low-density amorphous structure of InGaZnO4 at 5.53 grams per cubic centimetre, Ga atom (neighbours O at 1.91, 1.92, 1.95, 1.97 and 1.99 Å; nearest metal In at 3.09 Å), defect-free, quenched sample 2
functional: r²SCAN
remark: not checked against measurements; a learned potential made the glass
Ga 1s binding energy shift without final-state effects, relative to the Ga average in the defect-free film: 0.07 eV

amorphous In-Ga-Zn oxide (In:Ga:Zn = 1:3:6), Ga atom (neighbours O at 1.84, 1.84, 1.86 and 1.90 Å; nearest metal Ga at 3.05 Å), defect-free, quenched sample 3
functional: r²SCAN
remark: not checked against measurements; a learned potential made the glass
Ga 1s binding energy shift without final-state effects, relative to the Ga average in the defect-free film: -0.14 eV

amorphous gallium-zinc oxide (5:1 Ga:Zn), Ga atom (bonded to 5 O; to 4 O without the defect; 3.61 Å from the defect) at an O vacancy (charge +2; the missing O was bonded to 4 Ga; nearest metals Ga at 1.9 Å, Ga at 2.1 Å, Ga at 2.2 Å, Ga at 2.4 Å and Ga at 3.6 Å)
functional: r²SCAN
remark: not checked against measurements; a learned potential made the glass; without the cell's charged background, about 0.2 eV higher per unit of positive charge; with the core hole its sign may differ
Ga 1s binding energy shift without final-state effects, relative to the Ga average in the defect-free film: -0.14 eV
initial-state gallium 1s core-electron binding energy minus that of the same atom without the defect: -0.05 eV

amorphous In-Ga oxide (In:Ga = 1:2), Ga atom (bonded to 5 O; 2.61 Å from the defect) at an O vacancy (charge +2; the missing O was bonded to 1 In and 2 Ga; nearest metals Ga at 2.1 Å, In at 2.1 Å, Ga at 2.2 Å, Ga at 2.6 Å and Ga at 3.4 Å)
functional: r²SCAN
remark: not checked against measurements; a learned potential made the glass; includes a lasting rearrangement of the glass; without the cell's charged background, about 0.2 eV higher per unit of positive charge; with the core hole its sign may differ
Ga 1s binding energy shift without final-state effects, relative to the Ga average in the defect-free film: 0.44 eV
initial-state gallium 1s core-electron binding energy minus that of the same atom without the defect: 0.15 eV

amorphous indium-gallium oxide (1:5 In:Ga), Ga atom (bonded to 4 O; 3.61 Å from the defect) at an O vacancy holding one H (charge +1; as H on metal; the missing O was bonded to 3 Ga; nearest metals Ga at 2.0 Å, Ga at 2.2 Å, Ga at 2.7 Å, Ga at 3.0 Å and Ga at 3.3 Å)
functional: r²SCAN
remark: not checked against measurements; a learned potential made the glass; includes a lasting rearrangement of the glass; without the cell's charged background, about 0.2 eV higher per unit of positive charge; with the core hole its sign may differ
Ga 1s binding energy shift without final-state effects, relative to the Ga average in the defect-free film: 0.15 eV
initial-state gallium 1s core-electron binding energy minus that of the same atom without the defect: 0.22 eV

amorphous indium gallium zinc oxide with an atomic ratio of In:Ga:Zn = 4:2:3, Ga atom (neighbours O at 1.84, 1.86 and 1.88 Å; H at 1.72 and 1.91 Å; nearest metal In at 3.02 Å; 1.72 Å from the defect) at an O vacancy holding two H (charge 0; as two H on metals; the missing O was bonded to 2 In and 2 Ga; nearest metals Ga at 1.7 Å, Ga at 2.2 Å, In at 2.4 Å, In at 2.4 Å and Zn at 3.6 Å)
functional: r²SCAN
remark: not checked against measurements; a learned potential made the glass; with the core hole its sign may differ
Ga 1s binding energy shift without final-state effects, relative to the Ga average in the defect-free film: 0.44 eV
initial-state gallium 1s core-electron binding energy minus that of the same atom without the defect: 0.30 eV

am-Ga2O3, Ga atom (neighbours O at 1.86, 1.87, 1.88 and 1.90 Å; nearest metal Ga at 2.89 Å; 2.11 Å from the defect) at an O vacancy (charge +2; the missing O was bonded to 3 Ga; nearest metals Ga at 1.9 Å, Ga at 2.0 Å, Ga at 2.1 Å, Ga at 2.7 Å and Ga at 2.9 Å)
functional: r²SCAN
remark: not checked against measurements; a learned potential made the glass; without the cell's charged background, about 0.2 eV higher per unit of positive charge; with the core hole its sign may differ
Ga 1s binding energy shift without final-state effects, relative to the Ga average in the defect-free film: 0.60 eV
initial-state gallium 1s core-electron binding energy minus that of the same atom without the defect: 0.39 eV

amorphous gallium-zinc oxide (1:1 Ga:Zn), Ga atom (bonded to 4 O; 3.00 Å from the defect) at an O vacancy holding two H (charge +2; as one H on metal and a hydroxyl; the missing O was bonded to 2 Ga and 2 Zn; nearest metals Ga at 1.8 Å, Zn at 2.6 Å, Zn at 2.9 Å, Ga at 3.0 Å and Zn at 3.1 Å)
functional: r²SCAN
remark: not checked against measurements; a learned potential made the glass; without the cell's charged background, about 0.2 eV higher per unit of positive charge; with the core hole its sign may differ
Ga 1s binding energy shift without final-state effects, relative to the Ga average in the defect-free film: 0.24 eV
initial-state gallium 1s core-electron binding energy minus that of the same atom without the defect: 0.22 eV